First-principles data

antiperovskite Sr3PbO (Pm-3m), electrons by HSE06 + SOC -> thermopower at 300 K for a doping level of 1e+18 cm⁻³ -25 μV K⁻¹, thermopower at 300 K for a doping level of 1e+19 cm⁻³ -152 μV K⁻¹, thermopower at 300 K for a doping level of 1e+20 cm⁻³ -60 μV K⁻¹
spinel MgSc2Te4 by r2SCAN and r2SCAN+rVV10 -> static k value 15
SrCa3Ge2 (Pmc21), at 300 K by r2SCAN -> force from third-order IFCs as % of that from second-order IFCs at classical thermal displacements 17, four-phonon share of heat-carrying phonon scattering in per cent 11, percent of lattice heat conduction due to interband phonon tunneling 15
Er2CdGe2 (P4/mbm) by r2SCAN -> a-axis plasma energy 2.9 eV, ħω_p,c 3.5 eV
orthorhombic Na2PtO2 (Immm) by r2SCAN -> frequency of the strongest IR mode 499 cm⁻¹, absolute infrared intensity of the most intense band 1138 km/mol, total integrated IR intensity 1861 km/mol, frequency of the highest polar LO mode 643 cm⁻¹
orthorhombic Cu2SiO3 (Cmc21) by r2SCAN + SOC -> Seebeck coefficient S of the undoped material at 900 K -565 μV K⁻¹
tetragonal Ag2BeSnS4 (I-42m) by r2SCAN -> distance to the convex hull 36 meV per atom, crystal binding energy relative to isolated atoms 3.59 eV/atom, density 4.63 g/cm^3, energy of formation including the spin-orbit interaction -0.508 eV/atom
δ′-NbN (P63/mmc) by r2SCAN -> position of the strongest Raman peak 173 cm⁻¹
monoclinic TlPb2Cl5 (P21/c) by r2SCAN and r2SCAN+rVV10 -> ion-clamped dielectric constant 4.61, ionic dielectric constant 22.2, refractive index n 2.15, birefringence magnitude 0.034, sub-bandgap reflectance 0.133, electronic dipole polarizability 28.3 Å³ per formula unit
HoGa3 (Pm-3m) by r2SCAN -> Tc for a Coulomb pseudopotential of 0.10 with 4f moments neglected 4.7 K, Tc for a Coulomb pseudopotential of 0.16 with 4f moments neglected 2.4 K
tetragonal CsRu2As2 (I4/mmm) by r2SCAN -> superconducting Tc (mu* = 0.10) 0.00 K, superconducting Tc (mu* = 0.16) 0.00 K
Ba3Al10GeO20 (C2/m) by r2SCAN -> volume 12 Å^3/atom
tetragonal CdZnSi2P4 (I-4), 600 K by r2SCAN -> force from third-order IFCs as % of that from second-order IFCs at classical thermal displacements 22, four-phonon share of heat-carrying phonon scattering in per cent 14, percent of lattice heat conduction due to interband phonon tunneling 2
monoclinic Cs2Mo3O10 (C2/c) by r2SCAN -> first moment of the normalized cesium partial phonon density of states 56 cm⁻¹, first moment of the normalized molybdenum partial phonon density of states 277 cm⁻¹, first moment of the normalized oxygen partial phonon density of states 434 cm⁻¹
rhombohedral Cs2NaAl3F12 (R-3m) by r2SCAN -> Δa/a (%) per 1% ΔV/V 0.22, percentage change in lattice constant c for a volume change of 1% 0.56
rhombohedral Ag2ReCl6 (R-3) by r2SCAN+rVV10 -> vibrational Helmholtz free energy at 50 K 27 meV per atom, vibrational Helmholtz free energy at 100 K 20 meV per atom, vibrational Helmholtz free energy at 200 K -5 meV per atom, vibrational Helmholtz free energy at 298 K -42 meV per atom, vibrational Helmholtz free energy at 600 K -196 meV per atom, vibrational Helmholtz free energy at 1000 K -461 meV per atom
tetragonal TlSb4F13 (I-4) by r2SCAN -> maximum e33 over all directions 0.72 C m⁻², hydrostatic piezoelectric strain coefficient (magnitude) 0.0 pC/N, effective g33 along the optimum direction 219 mV m/N, square of the maximum thickness-mode electromechanical coupling factor 6.1 %
Cu6SnWS8 (F-43m) by r2SCAN (remark: signs depend on the cell's orientation) -> lattice contribution to the linear electro-optic coefficient r41 -0.08 pm/V
tetragonal CdP2 (I4122), hole carriers by r2SCAN + SOC (remark: The undoped crystal's own electrons and holes change the coefficient by 10 μV/K or more up to 10¹⁸ per cm³ at 900 K, and the second set's often at heavier doping and lower temperature too. Those values hang on the gap, and on giving electrons and holes the same relaxation time. r2SCAN usually makes a gap too narrow. HSE06 gives these bands a gap of 1.36 eV) -> thermopower at 600 K for a doping level of 1e+18 cm⁻³ 584 μV K⁻¹, thermopower at 600 K for a doping level of 1e+19 cm⁻³ 387 μV K⁻¹, thermopower at 600 K for a doping level of 1e+20 cm⁻³ 198 μV K⁻¹, thermopower at 600 K for a doping level of 1e+21 cm⁻³ 59 μV K⁻¹
cubic BaPtSi (P213) by r2SCAN -> orientation-averaged linear CTE (100 K) 5.8 10⁻⁶/K, orientation-averaged linear CTE (200 K) 7.9 10⁻⁶/K, orientation-averaged linear CTE (300 K) 8.6 10⁻⁶/K, orientation-averaged linear CTE (400 K) 8.9 10⁻⁶/K, orientation-averaged linear CTE (500 K) 9.0 10⁻⁶/K, orientation-averaged linear CTE (700 K) 9.2 10⁻⁶/K
tetragonal Nb3Si (I-4), 300 K by r2SCAN (remark: metallic, and in good metals electrons carry most of the heat; the lattice part leaves out scattering by electrons, so may be too high) -> κph 6.7 W/m·K, lattice thermal conductivity κl in the absence of isotopic disorder 6.8 W/m·K, κph with boundary scattering for 100 nm grains 3.9 W/m·K, lattice contribution to the thermal diffusivity 3.1 mm²/s, ρc_v 2.20 MJ/(m³ K), heat-capacity-weighted anharmonic linewidth-to-frequency ratio in percent 0.70
monoclinic HgBeTe2 (Cm) by HSE06 + SOC -> intrinsic σ/τ along the most conductive axis at 900 K 0.0015 ×10¹⁸ per Ω m s, σ2/τ (undoped, 900 K) 0.0014 ×10¹⁸ per Ω m s, intrinsic conductivity per relaxation time σ/τ at 900 K along the least conductive axis 0.00036 ×10¹⁸ per Ω m s
Li3RhH4 (Cmcm), electrons by HSE06 + SOC -> thermopower at 300 K for a doping level of 1e+18 cm⁻³ -462 μV K⁻¹, thermopower at 300 K for a doping level of 1e+19 cm⁻³ -269 μV K⁻¹, thermopower at 300 K for a doping level of 1e+20 cm⁻³ -111 μV K⁻¹, thermopower at 300 K for a doping level of 1e+21 cm⁻³ -41 μV K⁻¹
orthorhombic Ba2ScGaO5 (Imma) by r2SCAN -> frequency of the highest polar LO mode 817 cm⁻¹
rhombohedral NaYSe2 (R-3m) by r2SCAN+rVV10 and r2SCAN -> mean energy of the longitudinal polar phonons 30 meV
trigonal AgCoInF6 (P-31c) by r2SCAN+U -> specific heat at constant volume at 298 K 0.495 kJ/(kg K)
h-Fe3O4 (Cmcm) by r2SCAN+U -> rms displacement of Fe along the a axis at 298 K 0.067 Å, RMS atomic displacement (Fe, b axis, 298 K) 0.071 Å, rms thermal displacement of Fe atoms parallel to c at 298 K 0.089 Å, rms displacement of O along the a axis at 298 K 0.073 Å, RMS atomic displacement (O, b axis, 298 K) 0.075 Å, rms thermal displacement of O atoms parallel to c at 298 K 0.079 Å
monoclinic KNaSi2O5 (P21/c) by r2SCAN -> electron polaron coupling constant α 3.19, binding energy of the electron polaron 169 meV, polaron mass for electrons 0.95 m0, Frohlich coupling strength for holes 11.3, mean energy of the longitudinal polar phonons 50 meV
monoclinic FeBr2 (C2/m) by r2SCAN+U+rVV10 (remark: without LO-TO splitting) -> top zone-centre optical mode 220 cm⁻¹
monoclinic Ag2Ga2GeO6 (C2/m), CB electrons by HSE06 + SOC -> largest ratio of power factor to scattering time at 300 K 2.7 ×10¹⁰ W/(m K² s), largest ratio of power factor to scattering time at 600 K 7.5 ×10¹⁰ W/(m K² s), largest ratio of power factor to scattering time at 900 K 14 ×10¹⁰ W/(m K² s)
Cu3Ti-type Cu3Sn by PBEsol + SOC -> phonon cutoff energy 28 meV
trigonal ZnSiTeO6 (P-31c), 300 K by r2SCAN -> κph 8.0 W/m·K, lattice thermal conductivity κl in the absence of isotopic disorder 8.1 W/m·K, κph with boundary scattering for 100 nm grains 5.5 W/m·K, lattice contribution to the thermal diffusivity 2.9 mm²/s, ρc_v 2.73 MJ/(m³ K), heat-capacity-weighted anharmonic linewidth-to-frequency ratio in percent 1.2